1. the gas-phase dissociative ionization e⁻ + ZnH(SMe) → Zn(SMe) + H⁺ + 2 e⁻: PBE0-D3(BJ)//ωB97X-D3(BJ) (remark: not checked against measurements) thermodynamic threshold (T = 0 K) 16.79 eV